At the time-dependent r2SCAN level, Na₂ZnSi₂O₆ (C2/c, #15) shows a main EELS peak energy (TDDFT) of 21.5 eV.